## FePt2Ni (space group P4/mmm), neutral Pt-on-Fe antisite, 32-atom cell, from the pure elements
PBEsol results
formation energy E_f: 0.53 eV